First-principles data

calcite CaCO3 (R-3c), at 5 GPa | r2SCAN+rVV10 | hole mass (harmonic mean over directions): 2.488 m_e
vacancy-ordered double perovskite Rb2ZrCl6 (Fm-3m), on the lattice of Rb2TiCl6 | DFT (r2SCAN) (remark: doubtful) | hole mass (harmonic mean over directions): 1.452 m_e
rock-salt CaSe (Fm-3m), +1.5% uniaxial strain along [001] | GLLB-SC | hole mass (harmonic mean over directions): 0.481 m_e
cubic Li3Sb, +0.8% biaxial strain in the (001) plane | PBEsol+D3(BJ) | hole mass (harmonic mean over directions): 0.264 m_e | energy relative to the unstrained cell: 0.433 meV/atom | mean in-plane stress, positive in tension: 0.505 GPa
CaO, +1.6% uniaxial strain along [111], other dimensions held | DFT (PBE) | hole mass (harmonic mean over directions): 0.875 m_e | energy relative to the unstrained cell: 2.176 meV/atom | uniaxial stress, positive in tension: 3.251 GPa
hexagonal La2O2S, +2.4% biaxial strain in the (0001) plane, other dimensions held | LAK | hole mass (harmonic mean over directions): 1.910 m_e | energy relative to the unstrained cell: 15.39 meV/atom | mean in-plane stress, positive in tension: 4.907 GPa
AgZnPS4 (I-4) | DFT (PBEsol) | hole mass (harmonic mean over directions): 0.720 m_e | shear modulus (Hill average): 17.68 GPa | Young's modulus (Hill average): 46.34 GPa | elastic constant C11: 57.94 GPa | elastic constant C12: 23.32 GPa
zinc-blende GaAs (F-43m), -1.5% biaxial strain in the (111) plane | WC | hole mass (harmonic mean over directions): 0.074 m_e [measured: unstrained GaAs (F-43m): hole mass 0.45 m_e (valence band mass)]
ceria (CeO2) | DFT (r2SCAN) | hole mass (harmonic mean over directions): 1.397 m_e
scheelite-type BaMoO4 (I41/a), at 12 GPa | DFT-LDA (remark: doubtful) | hole mass (harmonic mean over directions): 2.461 m_e
3C-SiC (F-43m), +2% uniaxial strain along [001], other dimensions held | mBJ | hole mass (harmonic mean over directions): 0.500 m_e [measured: unstrained SiC (3C, F-43m): hole mass 0.45 m_e]
wurtzite AlN (P63mc) | DFT (PBE) | hole mass (harmonic mean over directions): 0.653 m_e
antifluorite K2Te, +2% uniaxial strain along [001] | DFT (PBE) (remark: doubtful) | hole mass (harmonic mean over directions): 2.435 m_e
Cu2ScGaO4 (R-3m), 1 + 1 superlattice | DFT (r2SCAN) (remark: doubtful: two programs disagree under PBEsol) | hole mass (harmonic mean over directions): 8.551 m_e
InGaP2 (P3m1), on the lattice of InAlP2 | DFT (PBEsol) | hole mass (harmonic mean over directions): 0.186 m_e
AlB2N2P (I-4m2) | DFT (PBEsol) | hole mass (harmonic mean over directions): 0.369 m_e
cubic CdSe (F-43m), +2.4% biaxial strain in the (111) plane | DFT (PBEsol) | hole mass (harmonic mean over directions): 0.231 m_e | energy relative to the unstrained cell: 7.891 meV/atom | mean in-plane stress, positive in tension: 1.983 GPa [measured: unstrained CdSe (P63mc): hole mass 0.6 m_e (density-of-states)]
GaAlSb2 (P-4m2), +2.4% biaxial strain in the (001) plane | rSCAN | hole mass (harmonic mean over directions): 0.103 m_e | energy relative to the unstrained cell: 8.965 meV/atom | mean in-plane stress, positive in tension: 2.006 GPa
MgZnO2 (P4/mmm), +2.4% biaxial strain in the (001) plane, other dimensions held | DFT (PBEsol) | hole mass (harmonic mean over directions): 0.752 m_e | energy relative to the unstrained cell: 10.90 meV/atom | mean in-plane stress, positive in tension: 8.309 GPa
rhombohedral GeTe, +1% biaxial strain in the (0001) plane | GLLB-SC | hole mass (harmonic mean over directions): 0.235 m_e [measured: GeTe (R3m): hole mass 0.3 m_e (2e+20 carriers per cm³, density-of-states)]
NaTlO2 (R-3m) | DFT-LDA | hole mass (harmonic mean over directions): 1.098 m_e
Cs2HgO2 (I4/mmm) | DFT (PBEsol) (remark: doubtful) | hole mass (harmonic mean over directions): 1.685 m_e
PbBrCl (P4/nmm) | DFT (PBEsol) (remark: doubtful) | hole mass (harmonic mean over directions): 0.604 m_e
PbSb2O6 (P-31m), +2% biaxial strain in the (0001) plane | DFT-LDA | hole mass (harmonic mean over directions): 0.699 m_e